α-Al2O3 in R-3c, no. 167, La_{Al}–Zr_{Al} pair, charge -1, spin 1, about C1 symmetry, nucleus: Zr with 6 O at 2.08 to 2.24 Å, part of the defect and with the most spin / HSE06 (remark: hardly checked against measurements for such a metal; much of the isotropic part may be the PAW potential's error; the isotropic part is numerically unsure by about 3 MHz; the orbital term is left out, and may be large; the isotropic part lacks core polarization) / a_iso(⁹¹Zr): 53.6 MHz